Computed values

compound	space group	method	remark	formation energy from the elements [eV atom⁻¹]
TaCoCuAl	No. 99	MACE-MPA-0 (machine-learned potential)	-	-0.27
RhPtNiAl3	No. 99	GGA-PBEsol	-	-0.89
Ag2Au	R-3m	GGA-PBE	doubtful: it includes the strain energy of another functional's geometry	-0.01
NaTlSe2	No. 166	DFT-LDA	-	-0.52